low-density amorphous InGaZnO4 (5.53 g/cm³), O atom (of a hydroxyl; neighbours Zn at 2.03 Å (which has 4 O), Zn at 2.05 Å (4 O), In at 2.47 Å (6 O); H at 0.968 Å; 0.97 Å from the defect) at interstitial H (charge +1; as a hydroxyl; nearest metals Zn at 2.5 Å, Zn at 2.5 Å, In at 2.8 Å, Zn at 3.4 Å and In at 3.5 Å) / LAK with a full core hole on r²SCAN geometries (remark: such values missed their lab check; a learned potential made the glass) / shift of the onset of the O K-edge absorption (relative to the same atom without the defect) 1.34 eV / shift of the centroid of the O K-edge absorption (relative to the same atom without the defect) 0.76 eV
amorphous In-Ga-Zn-O (In:Ga:Zn = 3:2:1), O atom (neighbours Ga at 2.08 Å (which has 4 O), In at 2.09 Å (5 O), In at 2.14 Å (5 O), In at 2.50 Å (6 O); 2.47 Å from the defect) at an O vacancy (charge +2; the missing O was bonded to 1 In, 1 Ga and 1 Zn; nearest metals Ga at 2.2 Å, In at 2.5 Å, Zn at 2.6 Å, In at 3.1 Å and Ga at 3.5 Å) / LAK with a full core hole on r²SCAN geometries (remark: such values missed their lab check; a learned potential made the glass) / shift of the onset of the O K-edge absorption (relative to the same atom without the defect) -0.02 eV / shift of the centroid of the O K-edge absorption (relative to the same atom without the defect) -0.04 eV
amorphous In-Ga-Zn-O (In:Ga:Zn = 2:1:3), O atom (of a hydroxyl; neighbours Zn at 2.02 Å (which has 5 O), In at 2.17 Å (6 O), Zn at 2.18 Å (5 O); H at 0.981 Å; 0.98 Å from the defect) at interstitial H (charge +1; as a hydroxyl; nearest metals Zn at 2.4 Å, Ga at 2.4 Å, In at 2.4 Å, Zn at 2.6 Å and In at 2.7 Å) / LAK with a full core hole on r²SCAN geometries (remark: such values missed their lab check; a learned potential made the glass; includes a lasting rearrangement of the glass) / shift of the onset of the O K-edge absorption (relative to the same atom without the defect) 2.32 eV / shift of the centroid of the O K-edge absorption (relative to the same atom without the defect) 1.02 eV
a-In-Zn-O (cation ratio In:Zn = 2:1), O atom (neighbours Zn at 2.17 Å (which has 5 O), In at 2.27 Å (5 O), In at 2.28 Å (5 O), In at 2.30 Å (5 O), In at 2.31 Å (6 O); 2.33 Å from the defect) at an O vacancy (charge 0; the missing O was bonded to 3 In; nearest metals In at 1.7 Å, In at 2.3 Å, In at 2.5 Å, In at 3.0 Å and In at 3.2 Å) / r²SCAN with a full core hole (remark: such values missed their lab check; a learned potential made the glass; the structure isn't a minimum in HSE06) / shift of the onset of the O K-edge absorption (relative to the same atom without the defect) -0.23 eV / shift of the centroid of the O K-edge absorption (relative to the same atom without the defect) -0.10 eV
amorphous In-Ga-Zn oxide (In:Ga:Zn = 1:1:2), O atom (of those within 4 Å) whose 1s level changes most at an O vacancy (charge +2) / r²SCAN with a full core hole (remark: such values missed their lab check; a learned potential made the glass; some sites aren't minima in HSE06; most sites include a lasting rearrangement of the glass) / shift of the onset of the O K-edge absorption (relative to the same atom without the defect, mean over the 3 sites where it's bonded to 2 In and 2 Zn) 0.11 eV / shift of the onset of the O K-edge absorption (relative to the same atom without the defect, mean over the 3 sites where it's bonded to 1 In, 1 Ga and 1 Zn) -0.51 eV / shift of the onset of the O K-edge absorption (relative to the same atom without the defect, mean over the 5 sites where it's bonded to 1 In, 1 Ga and 2 Zn) -0.23 eV / shift of the centroid of the O K-edge absorption (relative to the same atom without the defect, mean over 35 sites) -0.03 eV / shift of the centroid of the O K-edge absorption (relative to the same atom without the defect, lowest of 35 sites) -0.65 eV / shift of the centroid of the O K-edge absorption (relative to the same atom without the defect, highest of 35 sites) 0.57 eV
amorphous In-Ga-Zn-O (In:Ga:Zn = 4:1:1), O atom (neighbours Ga at 1.82 Å (which has 4 O), In at 2.08 Å (5 O), In at 2.11 Å (4 O); 2.57 Å from the defect) at an O vacancy (charge 0; the missing O was bonded to 2 In and 1 Ga; nearest metals In at 1.3 Å, In at 1.9 Å, Ga at 2.6 Å, Zn at 3.1 Å and In at 3.9 Å) / r²SCAN with a full core hole (remark: such values missed their lab check; a learned potential made the glass) / shift of the onset of the O K-edge absorption (relative to the same atom without the defect) -0.11 eV / shift of the centroid of the O K-edge absorption (relative to the same atom without the defect) -0.26 eV
a-In-Ga-O (cation ratio In:Ga = 1:1), O atom (neighbours Ga at 1.86 Å (which has 4 O), In at 2.12 Å (5 O), In at 2.14 Å (5 O); 2.19 Å from the defect) at an O vacancy (charge +2; the missing O was bonded to 1 In and 2 Ga; nearest metals Ga at 1.8 Å, Ga at 2.3 Å, In at 2.5 Å, In at 3.1 Å and In at 3.4 Å) / LAK with a full core hole on r²SCAN geometries (remark: such values missed their lab check; a learned potential made the glass) / shift of the onset of the O K-edge absorption (relative to the same atom without the defect) 0.54 eV / shift of the centroid of the O K-edge absorption (relative to the same atom without the defect) 0.02 eV
a-In-Zn-O (cation ratio In:Zn = 5:1), O atom (neighbours Zn at 2.00 Å (which has 5 O), Zn at 2.02 Å (4 O), Zn at 2.16 Å (5 O), In at 2.18 Å (5 O); 2.75 Å from the defect) at an O vacancy (charge 0; the missing O was bonded to 3 In; nearest metals In at 1.8 Å, In at 1.9 Å, In at 2.2 Å, Zn at 3.4 Å and Zn at 3.5 Å) / r²SCAN with a full core hole (remark: such values missed their lab check; a learned potential made the glass; it may ionize in a larger cell; includes a lasting rearrangement of the glass) / shift of the onset of the O K-edge absorption (relative to the same atom without the defect) -0.53 eV / shift of the centroid of the O K-edge absorption (relative to the same atom without the defect) 0.04 eV
a-In-Zn-O (cation ratio In:Zn = 1:2), O atom (of a hydroxyl; neighbours Zn at 2.11 Å (which has 5 O), Zn at 2.13 Å (4 O), In at 2.32 Å (5 O); H at 0.989 Å; 0.99 Å from the defect) at interstitial H (charge +1; as a hydroxyl; nearest metals Zn at 2.4 Å, Zn at 2.5 Å, Zn at 2.6 Å, In at 2.7 Å and Zn at 3.0 Å) / LAK with a full core hole on r²SCAN geometries (remark: such values missed their lab check; a learned potential made the glass) / shift of the onset of the O K-edge absorption (relative to the same atom without the defect) 1.83 eV / shift of the centroid of the O K-edge absorption (relative to the same atom without the defect) 1.03 eV
amorphous In-Ga-Zn oxide (In:Ga:Zn = 5:1:6), O atom (neighbours Zn at 1.94 Å (which has 3 O), Zn at 1.98 Å (4 O), Zn at 1.98 Å (4 O), In at 2.16 Å (5 O); 3.17 Å from the defect) at an O vacancy (charge +2; the missing O was bonded to 1 In and 2 Zn; nearest metals In at 2.2 Å, Zn at 2.7 Å, Zn at 2.8 Å, Zn at 2.8 Å and Zn at 3.0 Å) / r²SCAN with a full core hole (remark: such values missed their lab check; a learned potential made the glass; includes a lasting rearrangement of the glass) / shift of the onset of the O K-edge absorption (relative to the same atom without the defect) 0.05 eV / shift of the centroid of the O K-edge absorption (relative to the same atom without the defect) -0.02 eV
a-Ga-Zn-O (cation ratio Ga:Zn = 2:1), O atom (neighbours Ga at 1.87 Å (which has 4 O), Ga at 1.94 Å (4 O), Zn at 2.06 Å (3 O), Zn at 2.07 Å (5 O); 3.0 Å from the defect) at an O vacancy (charge 0; the missing O was bonded to 2 Ga and 1 Zn; nearest metals Zn at 1.3 Å, Ga at 1.6 Å, Ga at 2.8 Å, Ga at 3.2 Å and Ga at 3.5 Å) / r²SCAN with half a core hole (remark: such values missed their lab check; a learned potential made the glass; includes a lasting rearrangement of the glass) / shift of the onset of the O K-edge absorption (relative to the same atom without the defect) 0.45 eV / shift of the centroid of the O K-edge absorption (relative to the same atom without the defect) 0.07 eV
a-In-Ga-O (cation ratio In:Ga = 1:2), O atom (of a hydroxyl; neighbours Ga at 1.85 Å (which has 4 O), In at 2.15 Å (6 O); H at 0.974 Å; 0.97 Å from the defect) at interstitial H (charge +1; as a hydroxyl; nearest metals Ga at 2.4 Å, In at 2.6 Å, In at 2.7 Å, In at 3.0 Å and Ga at 3.1 Å) / r²SCAN with a full core hole (remark: such values missed their lab check; a learned potential made the glass) / shift of the onset of the O K-edge absorption (relative to the same atom without the defect) 2.15 eV / shift of the centroid of the O K-edge absorption (relative to the same atom without the defect) 1.15 eV